Hf3ZrS7Se (P3m1, no. 156), neutral S vacancy (site 3 of 7), 36 atoms per supercell; r²SCAN+D3(BJ) (remark: doubtful: the moment doesn't fit the electron count, so bands are partly filled on this k-mesh); net spin magnetization integrated over the cell: 1.809 Bohr magnetons; maximum site-projected spin moment: 0.304 Bohr magnetons
SnTeS4 (Pmn21, no. 31), In substituting for Te, 1 out of 4; r²SCAN+D3(BJ) (remark: doubtful: the moment doesn't fit the electron count, so bands are partly filled on this k-mesh); net spin magnetization integrated over the cell: 0.538 Bohr magnetons; maximum site-projected spin moment: 0.064 Bohr magnetons
BaFe2F8 (C2, no. 5), neutral F vacancy (site 2 of 4), 33 atoms per supercell; GGA-PBEsol (remark: doubtful); net spin magnetization integrated over the cell: 0.191 Bohr magnetons; maximum site-projected spin moment: 3.880 Bohr magnetons
ordered Cs1.5Li1.5As (R-3m, no. 166), neutral Cs vacancy (18-fold site), 32 atoms per supercell; r²SCAN; net spin magnetization integrated over the cell: 0.999 Bohr magnetons; maximum site-projected spin moment: 0.055 Bohr magnetons